Compound & Case & Functional & Remark & Result \\
\hline
amorphous InGaZnO4 & reaction Zn-O + HBr → Zn-Br + H-O of one molecule with one Zn-O bond, at one 1.97 Å bond picked for a low product, with the attacked Zn bonded to 4 O, and the leaving O to 2 Zn and 2 In at angles of 84°, 113° and 166° to the bond, in the product & r²SCAN+rVV10 & a learned potential made the glass; other bonds change too; the molecule falls apart with no barrier; the attacked bond doesn't fully break & partial charge of the attacked zinc from Bader analysis 1.29 e; Bader charge of the leaving oxygen -1.32 e; q_Bader(Br of the molecule) -0.62 e; transferred-H Bader charge 0.64 e \\
Zn2SiO4 with an amorphous structure & reaction Zn-O + H2 → Zn-H + H-O of one molecule with one Zn-O bond, representative Zn–O bond of 1.87 Å, attacked Zn 4-coordinated by O, leaving O bonded to 1 Si and 2 Zn at 111° and 127° to the bond, transition state & r²SCAN+rVV10 & a learned potential made the glass; reducing the cations instead may be far more favourable & partial charge of the attacked zinc from Bader analysis 1.25 e; Bader charge of the leaving oxygen -1.44 e; net Bader charge on the reacting molecule's attacking H -0.33 e; transferred-H Bader charge 0.44 e \\